{"formula": "LiGaSSe", "sg": "I212121, #24", "case": "-2% biaxial strain in the (010) plane", "xc": "GGA-PBEsol", "energy difference ΔE with respect to the unstrained lattice [meV per atom]": 3.407, "mean in-plane stress σ∥ (positive = tensile) [GPa]": -1.315}
{"formula": "Y2ZrScP2", "sg": "Immm, #71", "case": "+1.6% biaxial strain in the (001) plane", "xc": "HSE", "remark": "without LO-TO splitting", "ω_max(Γ) [1/cm]": 265}